We ran r2SCAN+rVV10 on I on Sb's site in GaAlSb2 [P-4m2] (an ordered alloy) and found that its d_min(I–Al), q = 0 is 2.78 angstrom and its I displacement from the ideal lattice site, charge state 0 is 0.08 angstrom. When I replacing As in Al8SbAs7 [F-43m, #216] (ordered-alloy cell, site 4b, Al coordination number 4, mean interatomic distance to these Al atoms 2.48 Å) is calculated with r2SCAN, the d_min(I–Al), q = 0 is 2.80 angstrom and the I displacement from the ideal lattice site, charge state 0 is 0.01 angstrom.